HSE06 gives Si(Hf)-O(i) in monoclinic hafnium(IV) oxide (charge -1, spin 1/2, about C1 symmetry, nucleus: O with 3 Hf at 2.00 to 2.14 Å and 1 O at 2.26 Å, 3.64 Å from the atom with the most spin) (remark: this charge is never the stable one) a ¹⁷O principal hyperfine coupling constant (smallest in magnitude) of -0.26 MHz, a ¹⁷O A-tensor eigenvalue of intermediate magnitude of -0.46 MHz, a ¹⁷O A-tensor eigenvalue of largest magnitude of -16.8 MHz and an A_iso^core(¹⁷O) of 4.34 MHz.
HSE06 predicts that Al(Si)-Al(Si) in α-quartz silicon(IV) oxide in P3221 (charge -1, spin 1/2, about C1 symmetry, nucleus: O with 1 Si at 1.58 Å and 1 Al at 1.71 Å, 2.67 Å from the atom with the most spin) has a ¹⁷O principal hyperfine coupling constant (smallest in magnitude) of -3.72 MHz, a ¹⁷O A-tensor eigenvalue of intermediate magnitude of -3.92 MHz, a ¹⁷O A-tensor eigenvalue of largest magnitude of -26.7 MHz and an A_iso^core(¹⁷O) of 6.03 MHz.